Calculated properties

formula, space group, system, theory, remark, result
an extra Bi atom in amorphous Ru50Ta50, -, "relaxed from the largest voids, mean over sites", PBEsol on r2SCAN geometries, the same calculation in r2SCAN missed its lab check; a learned potential made the glass; some hops don't start from their lowest state; single hops understate the barrier to diffusion, barrier of the easiest single hop 1.00 eV
gaseous GeMe(NMe2), -, name: (dimethylamido)(methyl)germanium, binary-encounter-Bethe (BEB) theory on G0W0 levels//ωB97X-D3(BJ), not checked against measurements, "electron-impact ionization rate coefficient (Maxwellian electrons, kT = 2 eV) 7.6e-16 m³/s; electron-impact ionization rate coefficient (Maxwellian electrons, kT = 3 eV) 4.8e-15 m³/s; electron-impact ionization rate coefficient (Maxwellian electrons, kT = 5 eV) 2.7e-14 m³/s; electron-impact ionization rate coefficient (Maxwellian electrons, kT = 10 eV) 1.2e-13 m³/s"
CH3 adsorbed on the Ru(10-15) surface with 1.8 preadsorbed acetylacetonate ligands per nm², -, "1.69 nm² cell, acac: acetylacetonate", r2SCAN+rVV10//rev-vdW-DF2, the same calculation in rev-vdW-DF2 missed its lab check on clean surfaces, adsorption energy (negative if bound) -2.73 eV
Ga2O3 with an amorphous structure, -, "O atom (bonded to 3 Ga; 3.17 Å from the defect) at an O vacancy (charge 0; the missing O was bonded to 3 Ga; nearest metals Ga at 1.6 Å, Ga at 1.8 Å, Ga at 2.1 Å, Ga at 3.1 Å and Ga at 3.3 Å)", LAK on r2SCAN geometries, "such values missed their lab check; a learned potential made the glass; the sign means little, as η is near 1", quadrupole coupling C_Q of ¹⁷O -4.50 MHz
SiH2I2* → SiH2I* + I* on the Si-terminated Mo3Si(110) surface with 3.7 PF3/nm² preadsorbed, -, 1.35 nm² cell, harmonic transition-state theory on r2SCAN+rVV10//rev-vdW-DF2, "the same calculation in rev-vdW-DF2 missed its lab check on clean surfaces' barriers; the layer rearranges into a higher form than its reference, and a lower one may exist; only an estimate, as no saddle converged", "log10 of the forward rate constant in s⁻¹ (200 °C) 11.6; log10 of the forward rate constant in s⁻¹ (300 °C) 11.7; log10 of the forward rate constant in s⁻¹ (400 °C) 11.8; log10 of the backward rate constant in s⁻¹ (300 °C, per site at unit coverages) 5.4; log10 of the reaction probability per collision from the gas (300 °C, if the layer doesn't block it) 0.0"
"dried amorphous SiO2, with strained, exposed Si and 1.4 free OH per nm²", -, "N atom (bonded to 2 C and Zr, and to Si of the surface) of intact adsorbed Zr(NEtMe)4, coverage 0.69 per nm²", r2SCAN ΔSCF on r2SCAN+rVV10 geometries, "its lab check passed, but had no case like this; one small patch, and a learned potential made the glass; the surface is metastable, as it has a lower form; at best metastable, as a reacted form is lower", "core-level N 1s binding energy (from the vacuum level of the adsorbate-free surface, calibrated to one measured line) 404.48 eV"
reaction N2H4* → 2 NH2* on Ir(111) precovered with 2.5 Me-amd per nm², -, "1.61 nm² cell, Me-amd: N,N'-dimethylacetamidinate", r2SCAN+rVV10//rev-vdW-DF2, the same calculation in rev-vdW-DF2 missed its lab check on clean surfaces' barriers, activation barrier from the adsorbed reactant 0.37 eV; reverse activation barrier from the separately adsorbed products 1.43 eV
gaseous BF3(PMe3), -, name: trifluoro(trimethylphosphine)boron, G0W0@ωB97X-D3(BJ)//ωB97X-D3(BJ), -, "binding energy of occupied level 1 (counted from the highest, with levels of like energy grouped) 10.6 eV; binding energy of occupied level 2 (counted from the highest, with levels of like energy grouped) 13.2 eV; binding energy of occupied level 3 (counted from the highest, with levels of like energy grouped) 13.3 eV; binding energy of occupied level 4 (counted from the highest, with levels of like energy grouped) 13.7 eV; binding energy of occupied level 5 (counted from the highest, with levels of like energy grouped) 14.4 eV; binding energy of occupied level 6 (counted from the highest, with levels of like energy grouped) 14.8 eV"
monoclinic ZrO2, P21/c, "Ta on Zr's site, charge 0, spin 1/2, about C1 symmetry", r2SCAN on HSE06 geometries, -, net spin on all the O atoms 0.24 electrons; net spin on all the Ta atoms 0.60 electrons; net spin on all the Zr atoms 0.16 electrons
"indium zinc oxide (amorphous, 1 In per 3 Zn)", -, "O atom (bonded to 1 In and 3 Zn; 3.92 Å from the defect) at an O vacancy holding one H (charge -1; as H on metal; the missing O was bonded to 1 In and 3 Zn; nearest metals Zn at 1.3 Å, In at 2.0 Å, Zn at 2.1 Å, Zn at 2.3 Å and Zn at 3.1 Å)", DFT (r2SCAN), "such values missed their lab check; a learned potential made the glass; it may ionize in a larger cell; metals trap two of the electrons, and in HSE06 such forms are almost never as stable as charge +1", quadrupole coupling C_Q of ¹⁷O -2.33 MHz; field-gradient asymmetry η 0.15
the reaction MoH2Cp2* → MoH2(Cp)* + (Cp)* on Mo(321) precovered with 6.6 CO per nm², -, 1.67 nm² cell, harmonic transition-state theory on RPBE//rev-vdW-DF2, "the barrier may be too high, as the path starts above the reactants' lowest state; may be too fast, as any rise to the separated fragments isn't counted", "log10 of the reaction probability per collision from the gas (300 °C, if the layer doesn't block it) -2.5"
"cleavage of the Si–C bond in Si(OH)3-CH3, a molecular model of low-k organosilicate glass, by the OH⁻ ion in water", -, "6 further explicit waters, etchant at 1 mol/L, associative path", ωB97M-V/SMD//B3LYP-D4, "this method missed its lab check; the change with temperature is unreliable; B3LYP-D4 and ωB97M-V disagree, so the saddle may be misplaced", "Gibbs energy barrier at 80 °C (largest rise from the reactants or any minimum reached first) 138.6 kJ/mol; log10 of the Eyring rate per bond in s⁻¹ (80 °C, 1 mol/L of etchant) -7.6"
reaction Al(N(CH3)2)(hfac)* → Al(N(CH3)2)* + hfac* on Al/Cu-terminated θ-CuAl2(101), -, hfac: hexafluoroacetylacetonate, harmonic transition-state theory on optB88-vdW//rev-vdW-DF2, the same calculation in rev-vdW-DF2 missed its lab check on barriers; the surface itself rearranges; a much lower path may exist; DFT didn't follow the whole path, "log10 of the forward rate constant in s⁻¹ (200 °C) -3.6; log10 of the forward rate constant in s⁻¹ (300 °C) -0.4; log10 of the forward rate constant in s⁻¹ (400 °C) 1.8; log10 of the backward rate constant in s⁻¹ (300 °C, per site at unit coverages) 9.9"
fully H-covered Si(110) (one terminal H per top Si), -, "reacted HCOOH (turned into CH3O2 (with H from the slab, on Si)), coverage 0.80 per nm²", r2SCAN on r2SCAN+rVV10 geometries, other products may be lower, shift of the vacuum level by the adsorbate (relative to the adsorbate-free surface) -0.11 eV
ZB indium(III) phosphide, -, "silicon–vacancy defect pair (SiIn–VP), charge +1, spin 1/2, about Cs symmetry, nucleus: In with 4 P at 2.54 to 2.60 Å, 4.02 Å from the atom with the most spin", hybrid DFT (HSE06), the isotropic part lacks core polarization, isotropic ¹¹⁵In hyperfine coupling a 152 MHz; axial ¹¹⁵In hyperfine coupling b (A∥ = a + 2b) 13.8 MHz
baddeleyite-type hafnium dioxide, -, "titanium–hydrogen defect pair (Ti_Hf–H_i), net spin 1 μB at charge 0 and 0 μB at charge -1, in a metastable form at charge 0", DD-r2SCAN, one charge is never the lowest (negative U); a lower electronic state was found; such values missed their lab check, vertical photoionization energy (electron release from charge -1) 5.07 eV
gas-phase dissociative electron attachment e⁻ + Cu(NEt2) → Cu + NEt2⁻, -, -, CCSD(T)//ωB97X-D3(BJ), not checked against measurements, thermochemical threshold energy at 0 K 1.51 eV
cubic gallium(III) phosphide, -, "tellurium–vacancy defect pair (TeP–VGa), charge +1, spin 3/2, about C3v symmetry, nucleus: Te with 3 Ga at 2.68 Å, part of the defect, 3.52 Å from the atom with the most spin", r2SCAN on HSE06 geometries, the ground state is unsure, net spin on the atom (in its Voronoi cell) 0.154 electrons
corundum (aluminium oxide), -, "niobium at the aluminum position (NbAl), charge +1, spin 1/2, about C1 symmetry, nucleus: Nb with 6 O at 1.90 to 2.09 Å, part of the defect and with the most spin", PBEsol on HSE06 geometries, "transition-metal guests' couplings missed their lab check; much of the isotropic part may be the PAW potential's error; the PAW potential put a test molecule's isotropic part far off; the orbital term is left out, and may be large", isotropic ⁹³Nb hyperfine coupling a -153 MHz
bare rutile TiO2(110), -, "ordered monolayer of the phosphonic acid C11H23O3P (R-PO(OH)2 → RPO3H* + H*, R = undec-10-enyl, H* on a surface anion), 3.49 molecules per nm², 2 per cell", rev-vdW-DF2, "this kind of calculation missed its lab check; sensitive to the slab's thickness; such changes were mostly too negative; protons moved, so the layer isn't quite the equation's product", "change in work function on coating (the step in the vacuum level, with no band bending) -1.28 eV"
"amorphous mixed oxide of indium, gallium and zinc in the atomic proportions 1:3:6", -, "Ga atom (bonded to 4 O; 3.67 Å from the defect) at an O vacancy (charge 0; the missing O was bonded to 1 Ga and 3 Zn; nearest metals Ga at 1.6 Å, Zn at 1.7 Å, Zn at 1.8 Å, Zn at 2.7 Å and Zn at 3.0 Å)", DFT (r2SCAN), "such values missed their lab check; a learned potential made the glass; the sign means little, as η is near 1", quadrupole coupling C_Q of ⁷¹Ga 19.2 MHz; field-gradient asymmetry η 0.96
HfZrO4, Pc, "Al on Zr's site next to N on O's site, polar orthorhombic phase, Hf and Zr in alternate (001) planes, charge -1, spin 1/2, on the O site with 1 Hf and 2 Zr at a mean 2.11 Å, about C1 symmetry, nucleus: O with 2 Hf at 2.12 to 2.27 Å and 2 Zr at 2.14 to 2.28 Å, 2.91 Å from the atom with the most spin", hybrid DFT (HSE06), -, net p spin on the atom (in its PAW sphere) 0.013 electrons
hafnium orthosilicate, "I4_1/amd, #141", "copper at the hafnium position (CuHf), charge -1, spin 1, about C2v symmetry, nucleus: Si with 4 O at 1.61 to 1.63 Å, 2.67 Å from the atom with the most spin", r2SCAN on HSE06 geometries, the isotropic part lacks core polarization, isotropic ²⁹Si hyperfine coupling a 10.4 MHz; axial ²⁹Si hyperfine coupling b (A∥ = a + 2b) 0.63 MHz
an As vacancy with added Cl near the interface of Al2O3 on As-terminated In0.5Ga0.5As(001), -, "1.1 Å into the In0.5Ga0.5As from interface 1, the upper As-terminated (001) face of In0.5Ga0.5As against Al2O3", HISS, one site in one model; includes a wider rearrangement of the stack; its depth differs with its charge; not checked against measurements, binding energy (positive if bound) relative to a free Cl atom (charge 0 before and after) 3.87 eV
"amorphous C96H54 (a-C:H, [H] = 36 at.%)", -, "reaction C=C + HCl → C(Cl)-CH of one molecule with one C=C bond, at one 1.32 Å bond picked as typical, with the attacked C bonded to 3 C, and the double bond's other C to 1 H and 2 C at angles of 117° and 122° to the bond", r2SCAN+rVV10, this method missed its lab check on reaction energies; the glass is a bond-switching model, "reaction energy (from the free gas and the empty glass, negative if favourable) 0.54 eV"
ordered inverse spinel zinc orthostannate, "P4_122, #91", interstitial carbon (C_i), r2SCAN with HSE06 band edges, a lower state may be missing; an unsure finite-size correction; the host's gap may be too narrow, transition level above valence band (+4/+2) 1.96 eV; transition level below conduction band (+4/+2) 1.31 eV
reaction AlH3(N(CH3)3)* → AlH3* + N(CH3)3* on Al-terminated γ-TiAl(110) precovered with 7.3 Br per nm², -, 1.37 nm² cell, rev-vdW-DF2, "this method missed its lab check on clean surfaces' barriers; the surface itself rearranges; the layer rearranges into a lower form than its reference; an adsorbed state may be short-lived; it may split as it lands; the layer has a lower arrangement that the search missed; the barrier may be too high, as the path starts above the reactants' lowest state; the saddle has no imaginary mode on a rigid slab; counts from the reactant's rearranged layer; the top may be too high, as its layer is in a higher form than the reactant's; may include a further rebuilding of the surface", activation barrier from the adsorbed reactant 1.07 eV
H-terminated Ge(100)-(2×1) (one H per dimer atom), -, "band of the symmetric N-C stretch of CH3 bonded to N (one mode per cell) at the reacting site after the step Ge-H* + SiMe3(NMe2) → Ge-NMe2* + SiHMe3, 1.3 nm² cell", rev-vdW-DF2, the product may have lower forms, harmonic wavenumber 927 cm-1
"HO2⁻-mediated cleavage of the Si-N bond of the silicon nitride cluster model Si(OH)3-NHSi(OH)3 in water, the O-O bond of HO2⁻ staying intact", -, "3 further explicit waters, etchant at 1 mol/L, associative path", PBE0-D3(BJ)/SMD//B3LYP-D4, this method missed its lab check, Gibbs energy of the product complex relative to the separated reactants (25 °C) -47.4 kJ/mol
wurtzite GaN, P63mc, "Fe on Ga's site next to interstitial H, net spin 5 μB at charge +1 and 4 μB at charge 0, in a metastable form at charge 0", hybrid DFT (HSE06), a lower electronic state was found; such values missed their lab check, "relaxation energy (charge +1, from the geometry of charge 0) 0.72 eV; Huang Rhys factor (charge +1, from the geometry of charge 0) 23; effective phonon energy (charge +1, along the +1/0 configuration coordinate) 27 meV; relaxation energy (charge 0, from the geometry of charge +1) 0.95 eV; Huang Rhys factor (charge 0, from the geometry of charge +1) 29; effective phonon energy (charge 0, along the +1/0 configuration coordinate) 29 meV"
bare Co(0001), -, "surface Co atom (bonded to 9 Co, and to Cl and In of the adsorbate; 0.1 Å above the adsorbate-free surface's top heavy atom) beside reacted InCl3 (split into In (on Co) and 3 × Cl (on Co)), coverage 1.19 per nm²", r2SCAN ΔSCF on r2SCAN+rVV10 geometries, "its lab check passed, but had no case like this; its calibration, in a metal, may not carry over; other products may be lower; about the mean of a spin-split line", "core-level Co 2p3/2 binding energy (from the Fermi level, calibrated to one measured line) 778.28 eV"
"amorphous mixed oxide of indium, gallium and zinc in the atomic proportions 5:1:3", -, "In atom (bonded to 6 O; 2.97 Å from the defect) at interstitial H (charge +1; as a hydroxyl; nearest metals Zn at 2.4 Å, Ga at 2.4 Å, In at 2.4 Å, In at 2.5 Å and Zn at 2.6 Å)", DFT (r2SCAN), "not checked against measurements; a learned potential made the glass; without the cell's charged background, about 0.2 eV higher per unit of positive charge; with the core hole its sign may differ", initial-state In 1s binding-energy shift (relative to its element's mean in the defect-free film) -0.24 eV; initial-state In 1s binding-energy shift (relative to the same atom without the defect) 0.21 eV